LaZn2GaGe (space group #67), Sb at the Ge position, sublattice concentration 1/6; DFT (r2SCAN); lattice constant a: 6.150 Å; lattice constant b: 6.155 Å; lattice constant c: 10.51 Å; mean distance from the doped site to its 5 nearest neighbours: 2.743 Å; change in volume per atom: 2.149 %
CdZn7S6Se2 (space group Cm), As substituting for S (site 1 of 6), 1 in 12; r2SCAN+D4; calculated gap between filled and empty levels: 0.000 eV
SnAs (space group I4mm), neutral As vacancy, 32-atom cell, Sn-rich; DFT (r2SCAN); defect formation energy: 0.97 eV
perovskite ScVO3; r2SCAN+rVV10; volume: 10.1 Å³/atom
CaMg6Zn6 (space group #191), neutral Mg monovacancy (12-fold site), simulation box of 39 atoms; r2SCAN+D3(BJ); density of states within about 0.4 eV of the Fermi level: 0.323 states/eV per atom
Ti4CdAg (space group #59); DFT (r2SCAN); energy of formation: -0.06 eV/atom
InSe (space group #8); HSE06+D3(BJ); calculated band gap: 1.15 eV; vs experiment: InSe (phase not stated): band gap 1.32 eV (0 K)
Ti3Ni4 (space group #148), Zr at the Ni position (8-fold site), 6.25% Zr-doped; AM05; density of states within about 0.4 eV of the Fermi level: 0.994 states/eV per atom
PdGaF6 (space group P-1), (010) surface, 3.7 Å film; r2SCAN+SOC (remark: doubtful: it includes the strain energy of another functional's geometry); surface energy: 0.53 J/m2
Sc3Ni7B2 (space group #12), Co at the Ni position (site 3 of 3), sublattice concentration 1/21; hybrid DFT (HSE06); density of states within about 0.4 eV of the Fermi level: 0.378 states/eV per atom
LaRuIn4, (001) film, about 15 Å thick (on the ordered crystal's own axes), with Ga for the outermost In; optB88-vdW; work function: 3.35 eV
ferroelectric LiNbO3, Hf at the Li position, sublattice concentration 1/8; r2SCAN+D3(BJ)-ATM; net spin moment of the cell: 3 μB; largest spin moment on one atom: 0.260 μB
Sb4Se3Te3 (space group #8); r2SCAN+D3(BJ); energy of formation: -0.22 eV/atom
LuCr4Al8 (space group #139), neutral Cr monovacancy, simulation box of 26 atoms; DFT (r2SCAN) (remark: doubtful: the cells may be in different spin or electronic states, so their differences needn't come from the stated change); density of states within about 0.4 eV of the Fermi level: 0.508 states/eV per atom; spin polarisation near the Fermi level: -3.68 %; net spin moment of the cell: 3.317 μB; largest spin moment on one atom: 2.938 μB
(100)-oriented SnGe2Si2 surface (space group #12), film thickness: 10.1 Å, termination: H; DFT-LDA (remark: doubtful: it includes the strain energy of another functional's geometry); surface energy relative to the bulk and H2 molecules: 0.310 J/m²
Ti4CrAlN2 (space group P-6m2), neutral Al vacancy, 32-atom cell; mBEEF; density of states within about 0.4 eV of the Fermi level: 0.532 states/eV per atom; spin polarisation near the Fermi level: 13.89 %; net spin moment of the cell: 15.15 μB; largest spin moment on one atom: 3.000 μB
ZrTiAg, (101) film, about 10 Å thick; HSE12; density of states within about 0.2 eV of the Fermi level: 0.611 states/eV per atom
Na2YbCdSb2 (space group #26); PBEsol0; calculated widest gap near the Fermi level: 1.421 eV; calculated gap between filled and empty levels: 1.421 eV
Zr2TiNi4Sb4 (space group I-42m), neutral Zr vacancy, 33-atom cell; DFT (r2SCAN); calculated widest gap near the Fermi level: 0.279 eV; calculated gap between filled and empty levels: 0.000 eV
Co3Ni5 (space group #25), neutral Ni monovacancy (site 3 of 5), Co-rich case, periodic cell with 32 atoms; DFT (PBEsol); defect formation energy: 1.71 eV
Zr4SnSiGe2 (space group Cm); PET-OMat-S (machine-learned potential); volume: 19.8 Å³/atom
(100)-oriented ZrTi2In5 surface (space group #139), t_film = 8.5 Å; DFT (PBEsol); work function: 4.24 eV
Sc3Pd2Ni (space group #123), neutral interstitial O atom, simulation box of 24 atoms; hybrid DFT (HSE06); density of states within about 0.4 eV of the Fermi level: 0.475 states/eV per atom
(11-20)-oriented LaRh2CoGa4 surface (space group #166), t_film = 6.2 Å; DFT (PBEsol); surface energy: 1.48 J/m2